{"compound": "trigonal IrO6Ru2", "space_group": "P-3m1, #164", "method": "PBEsol", "density of states within about 0.2 eV of the Fermi level [states/eV per atom]": 0.362, "shear modulus (Hill average) [GPa]": 89.43, "Young's modulus (Hill average) [GPa]": 245.3, "elastic constant C11 [GPa]": 435.4, "elastic constant C12 [GPa]": 265.4, "elastic constant C13 [GPa]": 252.8}
{"compound": "tetragonal GeI4Li2", "space_group": "I4/mmm, #139", "method": "LDA", "hole mass (harmonic mean over directions) [m_e]": 0.304}
{"compound": "cubic Be3MgSe4", "space_group": "P-43m, #215", "system": "(001) plane strained biaxially by -3%", "method": "HSE06", "density [g/cm³]": 4.104, "mean distance to the nearest neighbour [Å]": 2.270, "shortest distance from Be to its first shell of neighbours [Å]": 2.241, "longest distance from Be to its first shell of neighbours [Å]": 2.260, "strain normal to the (001) plane [%]": 2.795}
{"compound": "cubic Al4MgO8Zn", "space_group": "F-43m, #216", "system": "pressurized to 8 GPa", "method": "MACE-MPA-0 (machine-learned potential)", "volume [Å³/atom]": 9.4}
{"compound": "LaHBrI", "space_group": "P-3m1", "system": "on the lattice of YHBrI", "method": "rev-vdW-DF2", "bulk modulus [GPa]": 46}
{"compound": "Y2Ga4ScAlN8", "space_group": "Amm2", "system": "-1% uniaxial strain along [001]", "method": "HSE06", "volume [Å³/atom]": 13.0}
{"compound": "Mn2Ti3AlS8", "space_group": "R-3m", "method": "HSE06", "largest spin moment on one atom [μB]": 4.424}
{"compound": "PbLa2Nb2O9", "space_group": "I4/mmm", "system": "on the lattice of BaLa2Nb2O9", "method": "PBE0", "calculated smallest direct gap [eV]": 4.153}
{"compound": "trigonal BaGe2Te3", "space_group": "P-3m1, #164", "system": "same cell size and shape as BaSn2Te3", "method": "PBEsol", "electron effective mass [m_e]": 0.20}
{"compound": "monoclinic NiPdSi4Ti2", "space_group": "Pm, #6", "method": "PBEsol", "formation energy [eV/atom]": -0.54}
{"compound": "monoclinic AgAlO8SSe", "space_group": "C2/m, #12", "system": "C2/m ordered phase, 100% dissimilar pairs", "method": "M06-SX", "calculated band gap [eV]": 4.97}
{"compound": "YRu", "space_group": "R-3m", "method": "PET-OMAD-S (machine-learned potential)", "remark": "without LO-TO splitting", "highest zone-center phonon [cm-1]": 199}
{"compound": "tetragonal GeMnSm", "space_group": "P4/nmm, #129", "method": "MACE-MPA-0 (machine-learned potential)", "volume [Å³/atom]": 20.5}
{"compound": "orthorhombic CN2Nb3W", "space_group": "Imm2, #44", "method": "r2SCAN", "volume [Å³/atom]": 11.8}
{"compound": "tetragonal Ag2Cs3I", "space_group": "P4/mmm, #123", "system": "uniaxial [100] strain of +1.5%", "method": "HSE06", "lattice constant c [Å]": 13.82, "density [g/cm³]": 4.153, "mean distance to the nearest neighbour [Å]": 3.983, "shortest distance from Ag to its first shell of neighbours [Å]": 3.968, "longest distance from Ag to its first shell of neighbours [Å]": 4.672, "mean transverse strain [%]": -0.307}
{"compound": "tetragonal CCr2PtW", "space_group": "P4/mmm, #123", "system": "(001) plane strained biaxially by +0.5%", "method": "r2SCAN+rVV10", "calculated band gap [eV]": 0.00}
{"compound": "triclinic C2H9N5S7", "space_group": "P-1, #2", "method": "r2SCAN", "remark": "doubtful: it includes the strain energy of another functional's geometry", "formation energy [eV/atom]": 0.12}
{"compound": "hexagonal lutetium fluoride", "space_group": "P63/mmc, #194", "method": "HSE06", "remark": "doubtful: it includes the strain energy of another functional's geometry", "formation energy [eV/atom]": -4.13, "expt.": "LuF3 (orthorhombic, Pnma): formation enthalpy -1681.1 kJ/mol (298 K)"}
{"compound": "tetragonal lithium aluminate", "space_group": "I-42d, #122", "system": "I-4 atomic arrangement", "method": "MS2", "calculated band gap [eV]": 5.51}
{"compound": "tetragonal BiSbTe", "space_group": "P4/nmm, #129", "method": "LDA", "formation energy [eV/atom]": 0.01}
{"compound": "tetragonal BeNiS4Zn2", "space_group": "I-42m, #121", "method": "optB86b-vdW", "density of states within about 0.2 eV of the Fermi level [states/eV per atom]": 0.443, "spin polarisation near the Fermi level [%]": -78.74, "largest spin moment on one atom [μB]": 1.200}
{"compound": "monoclinic BaPd2S4", "space_group": "P21/m, #11", "method": "r2SCAN", "shortest distance from Pd to its first shell of neighbours [Å]": 2.330, "longest distance from Pd to its first shell of neighbours [Å]": 2.347}
{"compound": "tetragonal Cu2GaSc2", "space_group": "P4/mbm, #127", "system": "uniaxial [110] strain of +1.2%", "method": "r2SCAN", "uniaxial stress, positive in tension [GPa]": 1.298}
{"compound": "rhombohedral Ca2CuO6Ru", "space_group": "R3, #146", "method": "MACE-MPA-0 (machine-learned potential)", "lowest optical phonon at the zone centre (negative if imaginary) [cm⁻¹]": 136.1}
{"compound": "monoclinic C8H7NO2", "space_group": "P21, #4", "system": "pressurized to 1 GPa", "method": "PET-MAD-S 1.6+D3(BJ) (machine-learned potential)", "remark": "without LO-TO splitting", "highest zone-center phonon [cm-1]": 3406}
{"compound": "triclinic C6H8Br4Hg2N2", "space_group": "P-1, #2", "method": "DD-RSH-CAM", "calculated smallest direct gap [eV]": 5.529}
{"compound": "monoclinic ordered Ge2.5Si1.5C3", "space_group": "Cm, #8", "method": "SCAN+rVV10", "density of states within about 0.4 eV of the Fermi level [states/eV per atom]": 0.096}
{"compound": "monoclinic CdSSnTe", "space_group": "P2/m, #10", "method": "PET-OMAD-S (machine-learned potential)", "bulk modulus [GPa]": 54}
{"compound": "orthorhombic GeIrRu3Si2Zr2", "space_group": "Amm2, #38", "method": "PET-OMat-S (machine-learned potential)", "lowest optical phonon at the zone centre (negative if imaginary) [cm⁻¹]": 68.61}
{"compound": "trigonal Cd3SSe3Zn", "space_group": "P3m1, #156", "system": "under uniaxial strain of +1.5% in the [1-100] direction, other dimensions fixed", "method": "PBE0-1/3", "calculated smallest direct gap [eV]": 2.750}
{"compound": "tetragonal B2CaS4", "space_group": "I4/m, #87", "method": "HSE06", "calculated band gap [eV]": 3.83}
{"compound": "rhombohedral FeTi2V3", "space_group": "R-3m, #166", "method": "SevenNet-0 (machine-learned potential)", "shear modulus (Hill average) [GPa]": 31.72, "Young's modulus (Hill average) [GPa]": 89.44, "elastic constant C11 [GPa]": 211.6, "elastic constant C12 [GPa]": 142.3, "elastic constant C13 [GPa]": 142.8, "elastic constant C33 [GPa]": 207.1}